Computed values

Task: estimate the transition-state theory on r2SCAN+rVV10 result for the reaction O-H* + Si(OEt)4 → O-Si(OEt)3* + EtOH (first ligand exchange) on low-cristobalite SiO2(101) with 4.9 single silanol groups per square nanometre (periodic surface cell, 1.63 nm²) (remark: this method missed its lab check on barriers).
Answer: log10 k (s⁻¹) for barrier crossing from the adsorbed state, 100 °C -3.9, log10 k (s⁻¹) for barrier crossing from the adsorbed state, 200 °C -0.4, log10 k (s⁻¹) for barrier crossing from the adsorbed state, 300 °C 1.8 and log10 k (s⁻¹) for barrier crossing from the adsorbed state, 400 °C 3.4

Task: estimate the r2SCAN+rVV10 result for the reaction Al* + 3 F* + 3 SiBr4(g) → Al vacancy + AlBr3(g) + 3 SiFBr3(g) at a top Al atom (originally bonded to 2 O and 2 F) on amorphous Al2O3 with 7.2 F/nm² (1.11 nm^2 surface supercell) (remark: this method missed its lab check on which materials etch; one patch of a glass that a learned potential made; the surface is metastable, as it has a lower form).
Answer: overall ΔE per removed atom 2.34 eV

Q: What does HSE06 (partly with r2SCAN force constants) + T-matrix and Boltzmann transport give for Ar in an interstitial position in elemental silicon (Si) (neutral, defect concentration 1 × 10²⁰ cm⁻³) (remark: the same calculation in r2SCAN missed its lab check)?
A: The mean phonon-defect scattering rate at 1 THz (force-constant perturbation only) is 0.053 ns⁻¹, the mean phonon-defect scattering rate at 1.5 THz (force-constant perturbation only) is 0.27 ns⁻¹, the mean phonon-defect scattering rate at 2 THz (force-constant perturbation only) is 0.88 ns⁻¹, the mean phonon-defect scattering rate at 3 THz (force-constant perturbation only) is 7.1 ns⁻¹, the mean phonon-defect scattering rate at 4 THz (force-constant perturbation only) is 66 ns⁻¹ and the mean phonon-defect scattering rate at 6 THz (force-constant perturbation only) is 140 ns⁻¹.

Q: What does LAK on r2SCAN geometries give for an O atom (bonded to 1 In, 1 Ga and 2 Zn; 3.88 Å from the defect) at an O vacancy holding one H (charge +1; as H on metal; the missing O was bonded to 2 Ga and 1 Zn; nearest metals Ga at 1.9 Å, Zn at 1.9 Å, Ga at 2.4 Å, Ga at 2.4 Å and Ga at 3.4 Å) in amorphous multicomponent oxide with In, Ga and Zn cations in a mole ratio of 2:1:1 (remark: such values missed their lab check; a learned potential made the glass)?
A: The oxygen-17 quadrupolar coupling C_Q is 2.18 MHz.

Task: estimate the rev-vdW-DF2 result for CCO(ads) → C2(ads) + O(ads) on the Mo(111) surface.
Answer: carbon-oxygen distance in the activated complex (bond being broken) 1.70 Å, imaginary frequency of the transition state (magnitude, rigid slab) 443 cm^-1, q_Bader(ads) at the TS -2.18 e and ZPE correction to the forward barrier -0.05 eV

Task: estimate the ωB97M-V with measured sublimation enthalpies and rev-vdW-DF2's formation energy of the solid result for the reaction Ti(N(CH3)2)3Cp(g) + 2 SiH3CH3(g) → TiSi2(s) + 7/5 CpH(g) + 3 CH3NCH2(g) + 29/5 H2(g) (remark: this method missed its lab check).
Answer: enthalpy change of the reaction at 298 K 4.67 eV

Task: estimate the HSE06 + Boltzmann transport with a constant mean free path result for Ca6Ag16N (space group Im-3m) (r2SCAN structure) (remark: the same calculation in r2SCAN missed its lab check; the mean Hall coefficient's sign depends on the scattering that is assumed).
Answer: low-field Hall coefficient R0 at T = 295 K 13.7 ×10⁻¹⁰ m³/C

Task: estimate the ωB97M-V/SMD//B3LYP-D4 result for the aqueous cleavage of the Si-O bond of SiH(OSiH3)2-OSiH3 (a cluster model of hydrogen silsesquioxane) by water (helped by H3PO4) (1 M etchant, 3 more waters treated explicitly, associative channel) (remark: this method missed its lab check; the change with temperature is unreliable).
Answer: activation free energy at 80 °C (largest rise from the reactants or any earlier minimum) 93.2 kJ mol⁻¹, log10 of the reaction rate per bond in 1/s from the Eyring equation at 80 °C with 1 M etchant -0.9, activation free energy at 160 °C (largest rise from the reactants or any earlier minimum) 110.7 kJ mol⁻¹ and log10 of the reaction rate per bond in 1/s from the Eyring equation at 160 °C with 1 M etchant -0.4

Task: estimate the LAK on r2SCAN geometries result for a Zn atom (bonded to 4 O; 3.41 Å from the defect) at an O vacancy holding one H (charge -1; as H on metal; the missing O was bonded to 2 In, 1 Ga and 1 Zn; nearest metals Ga at 1.7 Å, Zn at 2.6 Å, In at 2.6 Å, In at 3.0 Å and Zn at 3.4 Å) in amorphous InGaZnO4 of low density (4.75 g/cm³) (remark: such values missed their lab check; a learned potential made the glass; it may ionize in a larger cell; metals trap two of the electrons, and in HSE06 such forms are almost never as stable as charge +1; includes a lasting rearrangement of the glass).
Answer: C_Q (e²qQ/h) of ⁶⁷Zn 19.7 MHz

Task: estimate the DFT (PBEsol) result for layered hexagonal (held flat) GaN with B on 25% of the cation sites (stress-free, one quasi-random Ga36B12N48 cell) (remark: not checked against measurements).
Answer: relative energy with respect to the wurtzite phase 349.1 meV per formula unit

Q: What does one-shot HSE06 on r2SCAN+rVV10 orbitals and geometries give for a free-standing ZrO2 slab (parent phase: polar orthorhombic Pca21, orientation: (010), cation layers: 7) (polar axis ∥ c, adsorbate-free) (remark: not checked against measurements; the k-mesh can miss a band edge)?
A: The bulk-based electron affinity of the surface with the higher vacuum level is 2.83 eV and the electron affinity from the bulk CBM at the surface with the lower vacuum level is 2.70 eV.

Q: What does ωB97M-V//ωB97X-D3(BJ) give for the gas-phase reaction Si(OCH3)3(CH2CH2CH3) + cyclo[CH2SiH2CH2SiH2] → Si(OCH3)2(CH2CH2CH3)(CH2SiH2CH2SiH2OCH3) (second reactant: a molecular model of a carbosilane ring of two Si; surface modeled: a low-k organosilicate) (remark: not checked against measurements)?
A: The ΔHr(T = 298 K) is -87.2 kJ mol⁻¹, the Gibbs free energy change for the reaction at 100 °C and 1 bar is -23.5 kJ mol⁻¹, the Gibbs free energy change for the reaction at 200 °C and 1 bar is -5.3 kJ mol⁻¹, the Gibbs free energy change for the reaction at 300 °C and 1 bar is 13.0 kJ mol⁻¹ and the Gibbs free energy change for the reaction at 400 °C and 1 bar is 31.4 kJ mol⁻¹.